crystal, space group, case, theory, remark, result
HgSnS2, P3m1, "substitutional Bi impurity at the S site (site 1 of 2), 1 out of 18", r2SCANh, doubtful, total magnetic moment per cell 1 μB
AlPt6Ba2P, R-3m, -, DFT-PBEsol, -, density of states N(E) averaged over approximately EF ± 0.2 eV 0.437 states/eV per atom; Hill-averaged shear modulus GH 33.08 GPa; VRH-averaged elastic modulus E 91.05 GPa; elastic tensor component C11 184.4 GPa; elastic tensor component C12 91.35 GPa; elastic tensor component C13 100.4 GPa
Bi2CuCs5, R-3m, -, DFT-r2SCAN, -, unit-cell parameter a 6.564 Å; c 30.15 Å; mass per unit volume 5.075 g/cm^3; mean nearest-neighbour distance 3.415 Å; minimum interatomic distance 2.567 Å
Ni2TiSi6, P-3m1, "(10-10) slab, 6.4 Å thick", DFT-r2SCAN, -, specific surface energy 1.59 J/m2
cesium bromide, P6_3/mmc, "(11-20) slab, 12.4 Å thick", rMS-RPBEl, doubtful: it includes the strain energy of another functional's geometry, specific surface energy 0.13 J/m2
RuNb2, P-3m1, "(11-20) slab, 4.5 Å thick", MS-PBEl, -, electron work function 4.20 eV
Pt14CoMo, P4/mmm, -, optPBE-vdW, -, density of states N(E) averaged over approximately EF ± 0.4 eV 1.231 states/eV per atom; spin polarization near EF -9.50 %; largest local spin magnetic moment μ_spin 2.016 μB
Cu4PbCa3As4F4, I4mm, -, DFT-HSE06, doubtful: the cell and its end members may not have kept one structure, "energy of mixing ΔE_mix (reference states: CaCuAsF and PbCuAsF, both in space group P4/nmm) -7.137 meV per atom"
CrAsSe, P2_13, -, DFT-PBEsol, -, largest local spin magnetic moment μ_spin 2.856 μB
Ga2Ir2LaSr, P-3m1, "(11-20) slab, 4.3 Å thick", r2SCAN+rVV10+SOC, doubtful, density of states N(E) averaged over approximately EF ± 0.2 eV 0.553 states/eV per atom
AgNCO, P2_1/m, "substitutional Ge impurity at the O site, 1 out of 8", rVV10, -, computed electronic gap between occupied and empty levels 0.113 eV
SnGeO4, Pmmm, "(100) surface, 7.6 Å film", DFT-HSE06, -, mean nearest-neighbour distance 1.876 Å; slab thickness between the outermost nuclei 6.498 Å; minimum interatomic distance 1.766 Å
dititanium nitride, P-3m1, "substitutional Se impurity at the N site, 1 out of 9", DFT-PBEsol, -, density of states N(E) averaged over approximately EF ± 0.4 eV 0.771 states/eV per atom
Hf2Ge, I4/mcm, "substitutional Ta impurity at the Hf site, 1 out of 16", MS2, doubtful: it includes the strain energy of another functional's geometry, energy of substitution 0.45 eV
chalcopyrite copper aluminum ditelluride, -, "substitutional Fe impurity at the Cu site, 1 out of 8", PBEsol+DMFT, -, largest local d moment surviving at long times in the paramagnet 2.850 μB; largest instantaneous d-electron local moment 2.906 μB
Mn3Pb3P2TeO14, P321, "substitutional Ge impurity at the P site, 1 out of 4", DFT-HSE06, not the ground state, computed maximum gap around the Fermi energy 2.784 eV; computed electronic gap between occupied and empty levels 2.784 eV; total magnetic moment per cell 29 μB; largest local spin magnetic moment μ_spin 4.309 μB
CoRu3Ca2B4, P-4m2, "substitutional C impurity at the B site (next to 4 Ru), 1 out of 16", optB88-vdW, -, density of states N(E) averaged over approximately EF ± 0.4 eV 0.449 states/eV per atom
WNb, -, "(111)-oriented film, approximately 7 Å thick, with Ta on the outermost Nb sites", DFT (LDA), -, density of states N(E) averaged over approximately EF ± 0.2 eV 1.264 states/eV per atom
MgSi2O5, Cmcm, "(001) slab, 14.4 Å thick", MS0, -, CBM depth below vacuum 3.40 eV
orthorhombic copper germanium selenide, -, "substitutional Si impurity at the Se site (next to 2 Cu and 2 Ge), 1 out of 15", PET-OMAD-S (machine-learned potential), -, energy of substitution 1.03 eV
SiGe, Fmmm, "(100) slab, H-terminated 13.7 Å slab", HSEsol, -, CBM depth below vacuum 3.64 eV
Ti2Hf3S10, C2/m, "atomically thin sheet, 1L", rVV10, -, ionization potential (IP) 6.31 eV
YPdZn4, F-43m, "Ta substituting for Y, 1 in 4", DFT-PBEsol, -, density of states N(E) averaged over approximately EF ± 0.4 eV 0.465 states/eV per atom
Au5Lu2Y, Amm2, -, PET-OMAD-S (machine-learned potential), -, K0 102 GPa